At the DFT (PBEsol) level, OsO2 in P42/mnm shows a cell length a of 4.472 Å, a c of 3.192 Å, a calculated density of 11.56 g cm⁻³ and a mean nearest-neighbour distance of 1.953 Å. Measurements on it find a = 4.51, c = 3.19 Å (tetragonal) and a density of 11.4 g/cm³ (rutile).
According to DFT (PBEsol), w-AlN (at 6 gigapascals) has a cell length a of 3.088 Å, a c of 4.935 Å, a calculated density of 3.340 g cm⁻³, a mean nearest-neighbour distance of 1.875 Å, a minimum first-shell coordination distance d_min of Al of 1.875 Å and a maximum first-shell bond length around aluminum of 1.887 Å. Experimentally, AlN (P63mc) at ambient pressure has a = 3.111, c = 4.978 Å and a density of 3.25 g/cm³ (ceramic).
According to DFT (PBEsol), NiAs-type SnCu in P63/mmc (+2.4% biaxial strain in the (0001) plane) has a cell length a of 4.221 Å, a c of 4.913 Å, a calculated density of 7.984 g cm⁻³, a mean nearest-neighbour distance of 2.593 Å, a minimum first-shell coordination distance d_min of Sn of 2.729 Å and a maximum first-shell bond length around tin of 2.729 Å. In experiments on unstrained SnCu (NiAs type (B8), P63/mmc), a = 4.2, c = 5.1 Å.
According to DFT (PBEsol), antifluorite Na2Se (at 2 gigapascals) has a cell length a of 6.610 Å, a calculated density of 2.874 g cm⁻³, a mean nearest-neighbour distance of 2.862 Å, a minimum first-shell coordination distance d_min of Na of 2.862 Å, a maximum first-shell bond length around sodium of 2.862 Å and a (V − V0)/V0 of -6.518 %. When Na2Se (Fm-3m) at ambient pressure is measured, the density is 2.62 g/cm³ (298 K). When Na2Se (fluorite, Fm-3m) at ambient pressure is measured, a = 6.81 Å (X-ray diffraction).